Simulation summary

Pb3SSe2 (P-3m1, trigonal) by GGA-PBEsol => cell parameter a 4.267 Å, c-axis lattice parameter 10.45 Å, ρ 8.180 g cm⁻³, average distance from each atom to its closest neighbor 3.004 Å
MgLa2TiO6 (P4/mmm, tetragonal) by r²SCAN => cell parameter a 3.901 Å, c-axis lattice parameter 7.874 Å, ρ 6.180 g cm⁻³, average distance from each atom to its closest neighbor 2.075 Å
Ge3Br2I4 (P-3m1, trigonal), +1% biaxial strain in the (0001) plane by rev-vdW-DF2 => cell parameter a 4.212 Å, c-axis lattice parameter 20.01 Å, ρ 4.782 g cm⁻³, average distance from each atom to its closest neighbor 2.966 Å, smallest first-neighbour distance of germanium 2.873 Å, longest Ge–neighbour distance in the first coordination sphere 3.014 Å
LuTaO4 (P-4m2) by r²SCAN => cell parameter a 3.550 Å, c-axis lattice parameter 5.328 Å, ρ 10.39 g cm⁻³, average distance from each atom to its closest neighbor 2.077 Å [experiment: LuTaO4 (phase not stated): density = 9.75 g/cm³]
TaW3Ge2Si6 (Cm, monoclinic) by GGA-PBEsol => cell parameter a 7.989 Å, length of lattice vector b 4.591 Å, c-axis lattice parameter 9.181 Å, ρ 10.32 g cm⁻³, average distance from each atom to its closest neighbor 2.614 Å, conventional unit cell angle β 90.00 deg
Ge5C3 (Cm, monoclinic), +1.5% biaxial strain in the (001) plane by GGA-PBEsol => cell parameter a 11.08 Å, length of lattice vector b 3.414 Å, c-axis lattice parameter 6.253 Å, ρ 5.655 g cm⁻³, average distance from each atom to its closest neighbor 1.914 Å, smallest first-neighbour distance of germanium 1.983 Å
Sr2MnCoO6 (P4/mmm) by GGA-PBE => cell parameter a 3.805 Å, c-axis lattice parameter 7.820 Å, ρ 5.648 g cm⁻³, average distance from each atom to its closest neighbor 2.063 Å
Mn2Os2O7 (Fd-3m) by PBE+U => cell parameter a 10.10 Å
ordered BiTe0.5Se0.5 (P3m1, trigonal), +1% uniaxial strain along [11-20] by PBE+D3(BJ) => cell parameter a 4.323 Å, c-axis lattice parameter 23.03 Å, ρ 8.297 g cm⁻³, average distance from each atom to its closest neighbor 3.014 Å, smallest first-neighbour distance of bismuth 2.894 Å, longest Bi–neighbour distance in the first coordination sphere 3.367 Å
AgCuN (P-6m2, hexagonal) by GGA-PBEsol => cell parameter a 3.260 Å, c-axis lattice parameter 4.287 Å, ρ 7.804 g cm⁻³, average distance from each atom to its closest neighbor 1.969 Å
GeSiO4 (R-3m) by GGA-PBE => cell parameter a 5.462 Å, ρ 2.373 g cm⁻³, average distance from each atom to its closest neighbor 1.644 Å
Sc6Os7Ni16 (Fm-3m, cubic) by GGA-PBE => cell parameter a 11.78 Å